Simulation summary

- Mg3ZnO4 (space group Pm-3m), holes: HSE06 with spin–orbit coupling Seebeck coefficient at 900 K (doping 1e+18 per cm³) 776 μV/K, Seebeck coefficient at 900 K (doping 1e+19 per cm³) 578 μV/K, Seebeck coefficient at 900 K (doping 1e+20 per cm³) 380 μV/K, Seebeck coefficient at 900 K (doping 1e+21 per cm³) 182 μV/K